## Fe2ReIn (Cmcm)
DFT-r2SCAN results
formation energy: 0.06 eV/atom

## CsCuTe (Pmma)
HSEsol results
formation energy: -0.69 eV/atom